We ran r²SCAN+rVV10 on the (0 0 1) FeAl surface (Imma) (slab thickness = 16.3 Å) and found that its surface formation energy is 1.91 J/m². When the (110) surface of ZrTa2Nb3 (P4/mmm) (7.0 Å film) is calculated with GGA-PBEsol, the surface formation energy is 2.22 J/m². When the (11-20) V2IrC surface (R3m) (slab thickness = 4.2 Å) is calculated with HSE (remark: doubtful: it includes the strain energy of another functional's geometry), the surface formation energy is 3.34 J/m². When the (11-20) SrIr2CuGa4 surface (R-3m) (slab thickness = 10.6 Å) is calculated with vdW-DF-cx (remark: doubtful: it includes the strain energy of another functional's geometry), the surface formation energy is 1.30 J/m². We ran r²SCAN on the (0 1 0) CoPdNi3 surface (Cm) (slab thickness = 6.4 Å) and found that its surface formation energy is 2.15 J/m². When the (0 1 0) HfSnSe2Te2 surface (C2/m) (slab thickness = 7.7 Å) is calculated with GGA-PBEsol, the surface formation energy is 0.49 J/m². We ran BEEF-vdW on the (110) surface of Zr2CoNiSb2 (I-42d) (4.3 Å film) (remark: doubtful: it includes the strain energy of another functional's geometry) and found that its surface formation energy is 1.43 J/m². When the (11-20) BaLa3 surface (R-3m) (slab thickness = 11.2 Å) is calculated with GGA-PBEsol, the surface formation energy is 0.71 J/m².